{"formula": "Cu2ZnCdV2O8", "sg": "C2/m", "case": "+4.5% biaxial strain in the (001) plane", "xc": "DFT-PBEsol", "energy relative to the unstrained structure [meV per atom]": 21.44, "direction-averaged in-plane stress σip (positive for tension) [GPa]": 6.599}
{"formula": "CsRb2Ir3S6", "sg": "Cm, #8", "case": "(001) in-plane biaxial strain of -2%", "xc": "MS-B86bl", "energy relative to the unstrained structure [meV per atom]": 10.94, "direction-averaged in-plane stress σip (positive for tension) [GPa]": -3.980}
{"formula": "MgCu2In2S5", "sg": "Cm, #8", "case": "+4.5% biaxial strain in (010), no Poisson relaxation", "xc": "PET-OMAD-S+D3(BJ) (machine-learned potential)", "energy relative to the unstrained structure [meV per atom]": 38.91, "direction-averaged in-plane stress σip (positive for tension) [GPa]": 6.133}
{"formula": "rock-salt CaO", "sg": "Fm-3m", "case": "+1.6% uniaxial strain along [110]", "xc": "DFT-r2SCAN", "energy relative to the unstrained structure [meV per atom]": 2.116, "uniaxial tensile stress (negative in compression) [GPa]": 3.054}